First-principles data

We ran DFT-r2SCAN on Cu₂ZnAlSe₄ (I4̄2m) and found that its density of states within about 0.4 eV of the Fermi level is 0.503 states/eV per atom.
When Sr₃Ag₃Zn₈ (C2/m) is calculated with DFT-HSE06, the density of states within about 0.4 eV of the Fermi level is 0.400 states/eV per atom.
We ran DFT-HSE06 on Li replacing Au (7-fold site) in Au₃Sn₂Sb₂ (C2/m) (1 of 12 replaced) and found that its density of states within about 0.4 eV of the Fermi level is 0.354 states/eV per atom.
When the neutral Ta vacancy (next to 4 Mo and 4 Ta) in Ta₃Mo₅ (R3m) (32 atoms per supercell) is calculated with DFT (LDA), the density of states within about 0.4 eV of the Fermi level is 0.675 states/eV per atom.
We ran HSEsol on Ni replacing Pt (site 1 of 4) in Ti₂Pt₉Ge (P4/mmm) (1 of 18 replaced) and found that its density of states within about 0.4 eV of the Fermi level is 0.279 states/eV per atom.
When CoCuIn (Cmcm) is calculated with N12, the density of states within about 0.4 eV of the Fermi level is 0.759 states/eV per atom and the largest spin moment on one atom is 1.135 μB.
When neutral antisite Ta on the W sublattice in Ta₂WRu₉ (P4/mmm) (48 atoms per supercell) is calculated with DFT-r2SCAN, the density of states within about 0.4 eV of the Fermi level is 1.014 states/eV per atom.
We ran DFT-PBEsol on Hf substituting for Ta (site 1 of 2) in Ta3Mo13 (Amm2) (1 in 6) and found that its density of states within about 0.4 eV of the Fermi level is 0.533 states/eV per atom.
We ran DFT-r2SCAN on MnFe₃Si₈ (P4/mmm) (remark: doubtful: the cell isn't fully relaxed) and found that its density of states within about 0.4 eV of the Fermi level is 0.360 states/eV per atom, its spin polarisation near the Fermi level is 6.16 % and its largest spin moment on one atom is 0.640 μB.
When a neutral Ta self-interstitial in TaNb₅C₃ (R3) (36 atoms per supercell) is calculated with DFT-HSE06 (remark: doubtful: the average over energy may be far from the value at the Fermi level itself, and can even change the other way), the density of states within about 0.4 eV of the Fermi level is 0.303 states/eV per atom.
We ran DFT-PBEsol on Hf₂CrN₃ (Immm) and found that its density of states within about 0.4 eV of the Fermi level is 0.338 states/eV per atom, its spin polarisation near the Fermi level is -16.28 % and its largest spin moment on one atom is 2.152 μB.
When Sb replacing Si (site 7 of 11) in Si₁₁C₃ (Cm) (1 of 33 replaced) is calculated with HISS+SOC, the density of states within about 0.4 eV of the Fermi level is 0.086 states/eV per atom.
When Ag5Cu3 (R-3m) is calculated with r2SCAN+SOC, the density of states within about 0.4 eV of the Fermi level is 0.273 states/eV per atom.
We ran rev-vdW-DF2 on a neutral Zn vacancy in Ba2Ag3ZnAl4 (P-4m2) (40-atom cell) and found that its density of states within about 0.4 eV of the Fermi level is 0.626 states/eV per atom.
When U₂Co₂Al (P4/mbm) is calculated with r2SCAN+rVV10, the density of states within about 0.4 eV of the Fermi level is 1.851 states/eV per atom.
We ran SG4 on Ag9PdCu6 (C2/m) (far pair) (remark: doubtful) and found that its density of states within about 0.4 eV of the Fermi level is 0.272 states/eV per atom.